First-principles data

CsRuClO6 [No. 5]; r2SCAN; ρ: 3.47 g/cm3; E_hull (compound itself excluded from the hull): 53 meV/atom; crystal binding energy relative to isolated atoms: 3.67 eV/atom
V2MoO8 [No. 59]; HSE06; calculated VBM–CBM gap: 2.26 eV
Sc2GeSb2S8 [No. 12]; HSE06+D3; V/N: 23.2 A^3/atom
Y2Ti2Si3 [No. 63]; r2SCAN; enthalpy of formation: -0.74 eV/atom
FeGeSi [No. 129]; r2SCAN; shear modulus of elasticity: 110 GPa; modulus of elasticity: 260 GPa
FrAcPo2 [No. 166]; HSE06; bulk modulus K at the HSE06 level: 21 GPa; shear modulus calculated with the HSE06 hybrid functional: 12 GPa; elastic modulus E at the HSE06 level: 30 GPa
ScFeOs2 [No. 225]; r2SCAN; total magnetic moment per atom: 0.00 Bohr magnetons per atom
TiW2Ni [No. 11]; r2SCAN; enthalpy of formation: -0.20 eV/atom
Hf6AlP2 [No. 58]; r2SCAN+rVV10; enthalpy of formation: -0.84 eV/atom
Nb8Si [No. 71]; r2SCAN; enthalpy of formation: -0.21 eV/atom
Si2O3F2 [R-3m]; r2SCAN; V/N: 13.5 A^3/atom
NiCoO2 [No. 166]; r2SCAN+U; V/N: 9.4 A^3/atom
AcCoNi4 [Cmmm]; r2SCAN; ρ: 9.70 g/cm3; crystal binding energy relative to isolated atoms: 4.57 eV/atom; DOS at E_F: 0.767 per eV per atom
InHfPSe6 [No. 182]; r2SCAN+rVV10; calculated VBM–CBM gap: 0.00 eV
Ga2GeO5 [No. 58]; the RPA on the volume (on r2SCAN's orbitals); RPA equilibrium volume: 12.26 A^3/atom
rhodium(III) oxide hydroxide [No. 11], no spin; r2SCAN+rVV10; calculated VBM–CBM gap: 1.52 eV
Ba2WO3N [No. 71]; r2SCAN; B_0: 131 GPa
Cs3Ag3Bi2 [No. 12]; r2SCAN; total magnetic moment per atom: 0.00 Bohr magnetons per atom
Ge4Te [Cmcm]; r2SCAN+rVV10; B_0: 44 GPa
MnCoB [Fmmm], (100) surface; r2SCAN; surface energy: 2.55 J/m2
CuHgF7 [No. 15]; r2SCAN; ρ: 4.68 g/cm3; E_hull (compound itself excluded from the hull): 92 meV/atom; crystal binding energy relative to isolated atoms: 2.41 eV/atom
W5O2N6 [P63mc]; HSE06; calculated VBM–CBM gap: 0.34 eV
YSc2Ge [No. 14]; r2SCAN (remark: the magnetic order is undecided); total magnetic moment per atom: 0.28 Bohr magnetons per atom
Li2FeO3 [No. 14], double counting: following, bands: pbesol, kelvin: 600; PBEsol+DMFT at 600 K; minimum of the magnetic-ion character at the VBM and at the CBM (DMFT, 0 if gapless or if the gap is set by a wide band): 44 %